Simulation summary

1. TaZr2Mg (space group Pmmm): r2SCAN closest Zr–Ta contact distance 2.98 Å, closest Mg–Zr contact distance 3.12 Å
2. BaSrIrO4 (space group I4mm): r2SCAN closest Ir–O contact distance 1.98 Å, closest Ba–O contact distance 2.54 Å, closest Sr–O contact distance 2.54 Å
3. Mg3Sc (space group P6_3/mmc): r2SCAN shortest Mg–Mg bond length 3.15 Å, closest Sc–Mg contact distance 3.15 Å
4. Pt2MgBaSi2 (space group P-3m1): r2SCAN closest Pt–Si contact distance 2.47 Å, closest Mg–Pt contact distance 2.79 Å, closest Ba–Si contact distance 3.51 Å
5. Cu3PdSr4 (space group Pmm2): r2SCAN shortest Cu–Cu bond length 2.49 Å, closest Pd–Cu contact distance 2.61 Å, closest Sr–Cu contact distance 3.12 Å, closest Sr–Pd contact distance 3.16 Å
6. BiPd2Mg2 (space group P4/mbm): r2SCAN closest Mg–Pd contact distance 2.75 Å, closest Pd–Bi contact distance 2.93 Å
7. AcSeO3Cl (space group Pnma): r2SCAN closest Se–O contact distance 1.68 Å, closest Ac–O contact distance 2.44 Å, closest Ac–Cl contact distance 2.96 Å
8. Pd4Cu5Au2 (space group C2/m): r2SCAN closest Pd–Cu contact distance 2.63 Å, shortest Cu–Cu bond length 2.64 Å, closest Cu–Au contact distance 2.66 Å
9. LuSeBr (space group Pmmn): r²SCAN+rVV10 closest Lu–Br contact distance 2.75 Å, closest Lu–Se contact distance 2.77 Å
10. GaHg2NaF8 (space group P2/m): r2SCAN closest Ga–F contact distance 1.89 Å, closest Na–F contact distance 2.16 Å, closest Hg–F contact distance 2.24 Å
11. CsBrF2 (space group Pnma): r2SCAN closest Br–F contact distance 1.96 Å, closest Cs–F contact distance 3.00 Å
12. PtNiCuO4 (space group Imma): r²SCAN+U closest Cu–O contact distance 1.93 Å, closest Pt–O contact distance 2.01 Å, closest Ni–O contact distance 2.02 Å
13. Co3Ti2Ge (space group P6_3/mmc): r2SCAN shortest Co–Co bond length 2.32 Å, closest Co–Ge contact distance 2.36 Å, closest Ti–Co contact distance 2.68 Å
14. Ca4SbBr5 (space group C2/m): r²SCAN+rVV10 closest Ca–Br contact distance 2.90 Å, closest Ca–Sb contact distance 3.02 Å
15. PdTi2As2 (space group P6_3/mmc): r2SCAN closest Pd–As contact distance 2.32 Å, closest Ti–As contact distance 2.64 Å
16. Al4ScY5 (space group P4/mmm): r2SCAN closest Y–Al contact distance 3.11 Å, closest Y–Sc contact distance 3.42 Å